ScF3 (Pm-3m, #221), electron transport / HSE06 with spin–orbit coupling / thermopower at room temperature for a doping level of 1e+18 cm⁻³ -740 μV/K / thermopower at room temperature for a doping level of 1e+19 cm⁻³ -542 μV/K / thermopower at room temperature for a doping level of 1e+20 cm⁻³ -344 μV/K / thermopower at room temperature for a doping level of 1e+21 cm⁻³ -156 μV/K
Ag2CuFeF7 (C2/c) / r2SCAN+U and HSE06 / max. polar LO freq. 582 cm⁻¹
Be2Sr3O5 (P21/c, #14), electron transport / HSE06 with spin–orbit coupling / highest power factor normalised by the relaxation time at room temperature 2.8 ×10¹⁰ W/(m K² s) / highest power factor normalised by the relaxation time at 600 K 7.9 ×10¹⁰ W/(m K² s) / highest power factor normalised by the relaxation time at 900 K 15 ×10¹⁰ W/(m K² s)
Ti2CrNa2Se6 (P-1, #2) / DFT-r2SCAN / vibrational free energy at 50 K 29 meV/atom / vibrational free energy at 100 K 25 meV/atom / vibrational free energy at 200 K 5 meV/atom / vibrational free energy at 298 K -26 meV/atom / vibrational free energy at 600 K -163 meV/atom / vibrational free energy at 1000 K -405 meV/atom
Pd3S (Cmcm) / r2SCAN with spin–orbit coupling (remark: The undoped crystal's own electrons and holes change the coefficient by 10 μV/K or more up to 10²¹ per cm³ at 300 K, up to 10²¹ at 600 K and up to 10²¹ at 900 K, and the second set's often at heavier doping and lower temperature too. Those values, of which some even have their sign reversed, hang on the overlap, and on giving electrons and holes the same relaxation time. r2SCAN can close a real gap. HSE06 gives these bands no gap) / intrinsic carrier concentration n_i at room temperature 1.2e+21 cm⁻³ / intrinsic carrier concentration n_i at T = 600 K 1.4e+21 cm⁻³ / intrinsic carrier concentration n_i at T = 900 K 1.7e+21 cm⁻³
Rh2KAs2 (I4/mmm, #139) / DFT-r2SCAN / a-axis plasma energy 4.0 eV / plasma energy along the c axis 1.5 eV
Zn4B6O12Se (I-43m, #217), mobile holes (h⁺) / r2SCAN with spin–orbit coupling / thermopower at room temperature for a doping level of 1e+18 cm⁻³ 740 μV/K / thermopower at room temperature for a doping level of 1e+19 cm⁻³ 542 μV/K / thermopower at room temperature for a doping level of 1e+20 cm⁻³ 348 μV/K / thermopower at room temperature for a doping level of 1e+21 cm⁻³ 176 μV/K
WMnZnO6 (P42nm, #102) / r2SCAN+U and HSE06 / max. polar LO freq. 870 cm⁻¹
SrZrSe3 (Pnma) / r2SCAN+rVV10 / V/N 25.8 A^3/atom
Mo2SeS3 (P3m1, #156), electron transport / HSE06 with spin–orbit coupling / thermopower at 900 K for a doping level of 1e+18 cm⁻³ -649 μV/K / thermopower at 900 K for a doping level of 1e+19 cm⁻³ -461 μV/K / thermopower at 900 K for a doping level of 1e+20 cm⁻³ -268 μV/K / thermopower at 900 K for a doping level of 1e+21 cm⁻³ -121 μV/K
Sc2AsS (R-3m, #166) / DFT-r2SCAN / electron–phonon coupling constant λ 0.32 / share of the total EPC constant due to the three lowest-frequency phonon branches 21 % / SC transition temperature (Tc) 0.00 K / T_c (anisotropic) 0.00 K / phonon-enhanced Sommerfeld coefficient 4.6 mJ/(K² mol of formula units) / density of states at the Fermi level for both spins 0.37 per eV per atom
Pd3CaO4 (Pm-3n, #223) / r2SCAN with spin–orbit coupling (remark: The undoped crystal's own electrons and holes change the coefficient by 10 μV/K or more up to 10²⁰ per cm³ at 300 K, up to 10²¹ at 600 K and up to 10²¹ at 900 K, and the second set's often at heavier doping and lower temperature too. Those values, of which some even have their sign reversed, hang on the overlap, and on giving electrons and holes the same relaxation time. r2SCAN can close a real gap) / intrinsic carrier concentration n_i at room temperature 1.9e+20 cm⁻³ / intrinsic carrier concentration n_i at T = 600 K 3.8e+20 cm⁻³ / intrinsic carrier concentration n_i at T = 900 K 6e+20 cm⁻³